{"compound": "the gas-phase dissociative ionization e⁻ + SiH2F → SiH2⁺ + F + 2 e⁻", "method": "CCSD(T)//ωB97X-D3(BJ)", "remark": "not checked against measurements", "thermochemical threshold at 0 K [eV]": 14.47}
{"compound": "gas-phase reaction e + Si(OSiH3) → Si⁺ + SiH3O + 2e", "method": "PBE0-D3(BJ)//ωB97X-D3(BJ)", "remark": "not checked against measurements", "thermochemical threshold at 0 K [eV]": 13.26}
{"compound": "gas-phase dissociative ionization e⁻ + InH3(NCMe) → InH3⁺ (as loosely held pieces) + MeCN + 2 e⁻", "system": "NCMe: acetonitrile", "method": "r2SCAN-D4//ωB97X-D3(BJ)", "remark": "not checked against measurements", "thermochemical threshold at 0 K [eV]": 10.07}
{"compound": "gas-phase dissociative electron attachment e⁻ + GeMe3(NSi2H6) → GeMe2(NSi2H6)⁻ + CH3", "method": "B2GP-PLYP-D3(BJ)//ωB97X-D3(BJ)", "remark": "not checked against measurements", "thermochemical threshold at 0 K [eV]": 1.53}
{"compound": "the gas-phase dissociative ionization e⁻ + InCl3(thf) → InCl2(thf) + Cl⁺ + 2 e⁻", "system": "thf: tetrahydrofuran", "method": "r2SCAN-D4//ωB97X-D3(BJ)", "remark": "not checked against measurements", "thermochemical threshold at 0 K [eV]": 16.95}
{"compound": "the gas-phase dissociative electron attachment e⁻ + S(OH)(OEt) → S(OEt)⁻ + OH", "method": "PBE0-D3(BJ)//ωB97X-D3(BJ)", "remark": "not checked against measurements", "thermochemical threshold at 0 K [eV]": 1.49}
{"compound": "gas-phase EI fragmentation pathway ReH4 + e⁻ → ReH3 + H⁺ + 2e⁻", "method": "CCSD(T)//ωB97X-D3(BJ)", "remark": "not checked against measurements; a ground state's spin is unsure", "thermochemical threshold at 0 K [eV]": 16.33}
{"compound": "electron-attachment-induced cleavage of vapor-phase CH2Cl2 into neutral CH2Cl and the atomic chlorine anion", "method": "PBE0-D3(BJ)//ωB97X-D3(BJ)", "remark": "not checked against measurements", "thermochemical threshold at 0 K [eV]": -0.22}
{"compound": "gas-phase dissociative electron attachment e⁻ + MeCp → C6H6⁻ (SMILES CC1=CC=C[C]1) + H", "system": "parent molecule: methylcyclopentadienyl radical", "method": "r2SCAN-D4//ωB97X-D3(BJ)", "remark": "not checked against measurements", "thermochemical threshold at 0 K [eV]": 3.14}
{"compound": "gas-phase ion-pair formation e⁻ + PdH(acac) → PdH⁺ + acac⁻ + e⁻", "system": "acac: acetylacetonato", "method": "PBE0-D3(BJ)//ωB97X-D3(BJ)", "remark": "not checked against measurements", "thermochemical threshold at 0 K [eV]": 8.52}
{"compound": "the gas-phase dissociative ionization e⁻ + CHF=CH → C2H2⁺ + F + 2 e⁻", "system": "parent molecule: 2-fluorovinyl radical", "method": "r2SCAN-D4//ωB97X-D3(BJ)", "remark": "not checked against measurements", "thermochemical threshold at 0 K [eV]": 13.41}
{"compound": "gas-phase dissociative ionization e⁻ + SnMe3(NHtBu) → SnMe2(NHtBu) + CH3⁺ + 2 e⁻", "method": "PBE0-D3(BJ)//ωB97X-D3(BJ)", "remark": "not checked against measurements", "thermochemical threshold at 0 K [eV]": 12.73}
{"compound": "the gas-phase dissociative ionization e⁻ + InMe2(NEtMe) → InMe(NEtMe) + CH3⁺ + 2 e⁻", "method": "ωB97M-V//ωB97X-D3(BJ)", "remark": "not checked against measurements", "thermochemical threshold at 0 K [eV]": 12.49}
{"compound": "electron-attachment-induced cleavage of vapor-phase WSF2 into neutral WSF and the atomic fluorine anion", "method": "B2GP-PLYP-D3(BJ)//ωB97X-D3(BJ)", "remark": "not checked against measurements", "thermochemical threshold at 0 K [eV]": 2.83}
{"compound": "gas-phase dissociative ionization e⁻ + ZnHPh → ZnH⁺ + Ph + 2 e⁻", "method": "B2GP-PLYP-D3(BJ)//ωB97X-D3(BJ)", "remark": "not checked against measurements", "thermochemical threshold at 0 K [eV]": 11.45}
{"compound": "the gas-phase ion-pair formation e⁻ + CS → C⁻ + S⁺ + e⁻", "method": "CCSD(T)//ωB97X-D3(BJ)", "remark": "not checked against measurements", "thermochemical threshold at 0 K [eV]": 16.25}
{"compound": "F-loss channel forming HfH2F⁻ in DEA to gaseous HfH2F2", "method": "ωB97M-V//ωB97X-D3(BJ)", "remark": "not checked against measurements", "thermochemical threshold at 0 K [eV]": 6.64}
{"compound": "the gas-phase dissociative ionization e⁻ + GaMe(NiPr2) → GaMe⁺ + NiPr2 + 2 e⁻", "method": "r2SCAN-D4//ωB97X-D3(BJ)", "remark": "not checked against measurements", "thermochemical threshold at 0 K [eV]": 9.22}
{"compound": "gas-phase dissociative ionization e⁻ + GaH2Ph → GaHPh⁺ + H + 2 e⁻", "method": "B2GP-PLYP-D3(BJ)//ωB97X-D3(BJ)", "remark": "not checked against measurements", "thermochemical threshold at 0 K [eV]": 9.60}
{"compound": "electron-impact cracking of Pt(C2H4)(CO)3 gas to Pt(CO)3⁺ + C2H4 + 2e⁻", "method": "r2SCAN-D4//ωB97X-D3(BJ)", "remark": "not checked against measurements", "thermochemical threshold at 0 K [eV]": 9.15}
{"compound": "F-loss channel forming CBrI⁻ in DEA to gaseous CFBrI", "method": "r2SCAN-D4//ωB97X-D3(BJ)", "remark": "not checked against measurements", "thermochemical threshold at 0 K [eV]": 2.20}
{"compound": "gas-phase dissociative ionization e⁻ + TeMe(NHMe) → TeMe + NHMe⁺ (rearranged) + 2 e⁻", "method": "CCSD(T)//ωB97X-D3(BJ)", "remark": "not checked against measurements", "thermochemical threshold at 0 K [eV]": 7.92}
{"compound": "non-resonant production of the fragment ion pair Ru⁻ + NH3⁺ by electron impact on gaseous Ru(NH3)", "method": "B2GP-PLYP-D3(BJ)//ωB97X-D3(BJ)", "remark": "not checked against measurements; a ground state's spin is unsure; an atom's spin-orbit lowering may be too small", "thermochemical threshold at 0 K [eV]": 9.58}
{"compound": "electron-attachment-induced cleavage of vapor-phase MoOCl4 into neutral MoOCl3 and the atomic chlorine anion", "method": "PBE0-D3(BJ)//ωB97X-D3(BJ)", "remark": "not checked against measurements", "thermochemical threshold at 0 K [eV]": -1.48}